First-principles data

r2SCAN (VASP, free layers: 2, k points: 12, layers: 4) gives the O/Hf(0001) system at an applied strain of +2% an O adsorption energy at 1/4 ML coverage of -6.58 eV and a ΔWF at 1/4 ML coverage of -0.34 eV.

r2SCAN meta-GGA gives a Σ = 9 (114) CSL boundary in molybdenum containing S in interstitial void 1, C in interstitial void 3 and S in place of the tightly packed host atom a per-defect segregation energy of -2.16 eV, a grain boundary excess volume of 1.57 Å and an area-specific resistance (ASR) of 1.704 fΩ m².

kinetic Monte Carlo on the mean of r2SCAN and BEEF-vdW gives atomic oxygen on the Mo(110) surface following a 3 L O₂ exposure at 350 K an oxygen surface coverage of 0.30 ML.

r2SCAN (our DFT code, on VASP's structure) gives the S impurity occupying Ge site 7 in the amorphous Ti₀.₅₀Ge₀.₅₀ contact film on Ge (sample 2, neighbouring atoms: 4 Ti and 1 Ge) a segregation energy E_seg from the bulk of -3.21 eV and an electron Schottky barrier shift ΔφBn of -0.018 eV.

PET-MAD (a learned potential) gives Rh Σ11(113) GB + P (interstitial, site 1) a per-defect segregation energy of -1.09 eV, an interfacial energy of the grain boundary of -1.03 J/m² and a grain boundary excess volume of 1.01 Å.

r2SCAN (VASP, relaxed) gives Sn for Ge in the film (site 1, with 4 Ni and 2 Si as neighbours) at a contact of amorphous Ni0.50(Si,Ge)0.50 on Si0.5Ge0.5, sample 2 a segregation energy E_seg from the bulk of -0.09 eV, an electron Schottky barrier shift ΔφBn of -0.028 eV and a volume expansion caused by the dopant of 6.36 Å3.

HSE06 + spin-orbit coupling gives sample 2 of the junction between Si₀.₅Ge₀.₅ and amorphous Ti₀.₃₃(Si,Ge)0.67 with B in place of Ge (atomic layer 1, site 3, first coordination shell: 1 Ti, 2 Ge, 1 Si) a segregation energy E_seg from the bulk of 0.33 eV and an electron Schottky barrier shift ΔφBn of -0.200 eV.

HSE06 (VASP, on a learned potential's structure, mesh: 2) predicts that Ga migration along the Si⁰-Si³⁺-O path at the Si(110)/SiO₂ interface (model E, entry 2, Si-Si bond length 2.30 Å, Si-O-Si angle 121°) in the +1 charge state has an E_form vs. the atom in crystalline Si and a host of equal charge of -0.93 eV.